First-principles data

Crystal; Functional; Result
pseudomorphic Ag film on Au(100); r²SCAN+rVV10; lattice misfit of the film to the substrate, relative to the film's own fcc (100) (positive = film under tensile strain) 0.6 %
pseudomorphically strained Ir thin film on an adsorbate-free W-terminated WC(0001) substrate; r²SCAN+rVV10; lattice misfit of the film to the substrate, relative to the film's own fcc (111) (positive = film under tensile strain) 7.2 %
pseudomorphic Fe film on V(110); r²SCAN+rVV10; biaxial coherency strain relative to the film's own unstrained body-centered cubic (110) plane (positive in tension) 4.2 %
pseudomorphic Rh on monolayer h-BN; r²SCAN+rVV10; lattice misfit of the film to the substrate, relative to the film's own fcc (111) (positive = film under tensile strain) -6.7 %
pseudomorphic Pt film on Pd(100); r²SCAN+rVV10; lattice misfit of the film to the substrate, relative to the film's own fcc (100) (positive = film under tensile strain) -0.9 %
pseudomorphic Pd film on Al(110); r²SCAN+rVV10; lattice misfit of the film to the substrate, relative to the film's own fcc (110) (positive = film under tensile strain) 2.5 %
pseudomorphic Al film on Zr(0001); r²SCAN+rVV10; lattice misfit of the film to the substrate, relative to the film's own fcc (111) (positive = film under tensile strain) 14.6 %
pseudomorphic Al on Os(0001); r²SCAN+rVV10; lattice misfit of the film to the substrate, relative to the film's own fcc (111) (positive = film under tensile strain) -3.2 %